| Formula | Symmetry | Functional | Result | experiment |
|---|---|---|---|---|
| cuprous iodide | P-3m1, trigonal | r2SCAN+rVV10 | heat of formation -0.2 eV atom⁻¹ | CuI (marshite, F-43m): formation enthalpy -67.8 kJ/mol, or -0.351 eV/atom (298 K) |
| LaAsSe | Pnma | r2SCAN+rVV10 | magnetic moment 0.0 Bohr magnetons per atom | - |